First-principles data

r2SCAN meta-GGA run on Sc₄Nb₄F₂₇ [P-1] finished: maximum local moment m_max = 0.77 μB, saturation magnetization = 0.00 T, energy of the lowest non-ferromagnetic order relative to the ferromagnetic state = -1 meV per magnetic atom
r2SCAN meta-GGA run on EuCo₂B₂ [I4/mmm] finished: maximum local moment m_max = 6.67 μB, saturation magnetization = 0.00 T, absolute DOS spin polarization at E_F = 0.00 %, energy of the lowest non-ferromagnetic order relative to the ferromagnetic state = -5 meV per magnetic atom
r2SCAN meta-GGA run on NbMo₂O₆ [P4₂/mnm] finished: maximum local moment m_max = 0.95 μB, saturation magnetization = 0.00 T, absolute DOS spin polarization at E_F = 0.00 %
r2SCAN meta-GGA run on Ti₅CoSb₂ [I4/mcm] finished: maximum local moment m_max = 0.88 μB, saturation magnetization = 0.23 T, absolute DOS spin polarization at E_F = 1 %, energy of the lowest non-ferromagnetic order relative to the ferromagnetic state = 5 meV per magnetic atom
r2SCAN meta-GGA run on NaV₆O₁₅ [P-1] (remark: the magnetic order is undecided) finished: maximum local moment m_max = 0.19 μB, saturation magnetization = 0.04 T, absolute DOS spin polarization at E_F = 100 %, energy of the lowest non-ferromagnetic order relative to the ferromagnetic state = 0.0 meV per magnetic atom
r²SCAN0 run on SrPd₇ClF₁₅ [R3] finished: maximum local moment m_max = 1.53 μB, saturation magnetization = 0.07 T, energy of the lowest non-ferromagnetic order relative to the ferromagnetic state = -30 meV per magnetic atom
r²SCAN+rVV10 run on Bi₁₆MoSb₁₅Te₄₇I [Cm] (remark: the magnetic order is undecided) finished: maximum local moment m_max = 2.15 μB, saturation magnetization = 0.01 T, absolute DOS spin polarization at E_F = 11 %, energy of the lowest non-ferromagnetic order relative to the ferromagnetic state = 0.0 meV per magnetic atom
BEEF-vdW run on MnP-type VS finished: maximum local moment m_max = 0.74 μB, saturation magnetization = 0.00 T, absolute DOS spin polarization at E_F = 0.00 %, energy of the lowest non-ferromagnetic order relative to the ferromagnetic state = -10 meV per magnetic atom